Calculated properties

the gas-phase reaction Ge(hmds)2 + NH3 → Ge(NH2)(hmds) + SiMe3(NHSiMe3) (hmds: bis(trimethylsilyl)amido) was studied in PBE0-D3(BJ), where its size of the imaginary frequency along the reaction coordinate at the transition state equals 1302 cm⁻¹, its transition-state N-H bond length (bond being broken) equals 1.265 Å, its transition-state Ge-N bond length (bond being broken) equals 2.291 Å, its length of the incipient N-H bond at the first-order saddle point equals 1.323 Å and its length of the incipient Ge-N bond at the first-order saddle point equals 2.045 Å.

An O atom (bonded to 4 In; 2.88 Å from the defect) at interstitial H (charge +1; as a hydroxyl; nearest metals In at 2.6 Å, In at 2.6 Å, In at 2.7 Å, In at 3.1 Å and In at 3.3 Å) in amorphous In2O3 was studied in r2SCAN (remark: such values missed their lab check; a learned potential made the glass), where its ¹⁷O quadrupolar coupling constant C_Q equals -1.22 MHz and its ηQ equals 0.40.

neutral Ga–N bond hydrolysis in Ga(OH)2(H2O)–NHGa(OH)2(H2O) (GaN cluster model) in water (pure-water hydrolysis, 3 explicit water molecules added) was studied in ωB97M-V/C-PCM//B3LYP-D4 (remark: this method missed its lab check; includes the metal's uptake of water; the metal may hold too few waters; forms with a further bridge, which can be much lower, were left out), where its ΔG of the reactant complex vs. separated reactants (25 °C) equals -4.6 kJ/mol, its transition-state Gibbs energy with respect to the separated reactants (Ga–N scission, 25 °C) equals 40.8 kJ/mol and its ΔG of the product complex vs. separated reactants (25 °C) equals -29.1 kJ/mol.

The reaction O-H* + MoO2Cl2 → O-MoO2Cl* + HCl at a full inhibitor layer of CF3C2H4SH (bound by CF3C2H4SH + OH* → C3H4SF3* + H2O; 2.7 per nm²), less one molecule per cell, on amorphous Al2O3 film surface with an areal OH density of 7.2/nm² (supercell area of 1.11 nm²) was studied in r²SCAN+rVV10 (remark: not checked against measurements; from a constrained structure, not a true saddle; one patch of a glass that a learned potential made; the slab has a lower form), where its transition-state level, with the zero of energy at the separated reactants equals -0.19 eV and its activation barrier relative to the adsorbed state equals 1.20 eV.

an isolated pair of neutral Sn and Sb atoms (lowest electronic state found, head-on collision, by centre-of-mass energy) was studied in scalar-relativistic MP2 (remark: not checked against measurements), where its r_min at 1 eV equals 2.029 Å, its r_min at 3 eV equals 1.935 Å, its r_min at 10 eV equals 1.752 Å, its r_min at 30 eV equals 1.520 Å, its r_min at 100 eV equals 1.241 Å and its r_min at 300 eV equals 0.997 Å.

Within LAK, D023 Al3Zr (I4/mmm) (D023 structure) (remark: not checked against measurements) is found to have a SF, summed over both spins of 15.9 Å⁻², an average carrier speed at the Fermi level of 8.00 ×10⁵ m/s and a N(EF) of 0.232 states/(eV atom).

Interstitial C in NiSi (Pnma) was studied in PBEsol (remark: not checked against measurements), where its ΔEf relative to the most stable C site (Ni-rich limit set by E_f = 0 for a native defect) equals 0.92 eV, its ΔEf relative to the most stable C site (Si-rich limit set by E_f = 0 for a native defect) equals 1.60 eV and its ΔEf relative to the most stable C site (midpoint chemical potentials) equals 0.57 eV.

An O atom (neighbours Ga at 1.84 Å (which has 4 O), Zn at 1.89 Å (3 O), In at 2.06 Å (5 O); 2.56 Å from the defect) at an O vacancy (charge +2; the missing O was bonded to 1 In and 3 Zn; nearest metals Zn at 2.2 Å, In at 2.4 Å, Zn at 2.8 Å, Ga at 3.0 Å and Zn at 3.0 Å) in amorphous oxide with a metal composition of In:Ga:Zn = 1:3:6 was studied in r²SCAN ΔSCF (remark: not checked against measurements; a learned potential made the glass; without the cell's charged background, about 0.2 eV higher per unit of positive charge), where its EB(O 1s) − ⟨EB(O 1s, defect-free film)⟩ equals 0.29 eV.

An O atom (bonded to 1 Ga and 3 Zn; to 1 Ga and 2 Zn without the defect; 2.60 Å from the defect) at interstitial H (charge -1; as H on metal; nearest metals Zn at 1.7 Å, In at 1.9 Å, Ga at 2.9 Å, Zn at 3.4 Å and Zn at 3.5 Å) in amorphous oxide with a metal composition of In:Ga:Zn = 1:1:2 was studied in LAK on r²SCAN geometries (remark: such values missed their lab check; a learned potential made the glass; usually not the lowest form at this charge), where its ¹⁷O quadrupolar coupling constant C_Q equals -2.40 MHz.

Within r²SCAN+rVV10, a shorted capacitor of tetragonal (P4mm) PbTiO3 (001) between Cr(001) electrodes (17 cation planes thick, ending in PbO, bcc Cr strained to fit the film, abrupt single-domain model, at the interface that the polarization points away from) (remark: not checked against measurements) is found to have a distance along the interface normal from the film's last cations to the 1st electrode layer of 2.50 Å, a first-layer buckling of the electrode of 0.39 Å, a Q_Bader/A of the electrode's nearer half of 3.38 e/nm², a ⟨q_Bader⟩ of the film's outermost O atoms of -1.16 e and a height of the film's outermost O atom relative to its last cation plane of 0.60 Å.

Within r²SCAN+rVV10, a surface Ir atom (bonded to 9 Ir, and to Si of the adsorbate; 1.2 Å below the adsorbate-free surface's top heavy atom) beside reacted SiHCl3 (split into Cl2Si (on Ir and O), H (on O) and Cl (on Ir)) on Ir(111), with a quarter layer of O in fcc hollows (2×2) (coverage 0.98 per nm²) (remark: other products may be lower) is found to have an Ir-Ir bond length (min) of 2.65 Å, a longest Ir–Ir bond of 2.78 Å and an Ir(surface)-Si(adsorbate) bond distance of 2.29 Å.

Within PBEsol, the band of the bend of OH bonded to Si (mixed with the Si-O stretch of OH bonded to Si; the lower in wavenumber of 2 such; 2 modes per cell) at the reacting site before the step O-H* + MoOCl4 → O-MoOCl3* + HCl on hydroxylated α-cristobalite SiO2(101) (single silanols, 4.9 OH/nm²) (simulation cell of 1.6 nm²) (remark: not checked against measurements) is found to have an IIR per cell (E ⊥ surface) of 180 km/mol.